La2NiPtO6 (R-3) | DFT (r2SCAN) | shear elastic modulus: 68 GPa | Young's modulus of elasticity: 180 GPa
Mg8O7(OH)2 (P-1) | r²SCAN+rVV10 | shear elastic modulus: 98 GPa | Young's modulus of elasticity: 238 GPa
Pd8B (P-3m1) | DFT (r2SCAN) | shear elastic modulus: 45 GPa | Young's modulus of elasticity: 126 GPa
NiCuZn2 (Fm-3m) | DFT (r2SCAN) | shear elastic modulus: 40 GPa | Young's modulus of elasticity: 110 GPa
TbB3O6 (P21) | DFT-PBE | shear elastic modulus: 83.9 GPa | Young's modulus of elasticity: 209 GPa
ordered Zr1.5Ti1.5BS2 (P3m1) | DFT (r2SCAN) | shear elastic modulus: 112 GPa | Young's modulus of elasticity: 270 GPa
ScCrSi (P4/nmm) | DFT (r2SCAN) | shear elastic modulus: 65 GPa | Young's modulus of elasticity: 160 GPa
α-Rh2As | DFT (r2SCAN) | shear elastic modulus: 80 GPa | Young's modulus of elasticity: 212 GPa
NaMn7O12 (Im-3) | r²SCAN+U | shear elastic modulus: 84 GPa | Young's modulus of elasticity: 222 GPa
ReNi2Os (Cmcm) | DFT (r2SCAN) | shear elastic modulus: 111 GPa | Young's modulus of elasticity: 299 GPa
Fe3NiZnB4 (Imm2) | DFT (r2SCAN) | shear elastic modulus: 129 GPa | Young's modulus of elasticity: 321 GPa
alpha-BaZr(PO4)2 (C2/m) | DFT (r2SCAN) | shear elastic modulus: 36.2 GPa | Young's modulus of elasticity: 91 GPa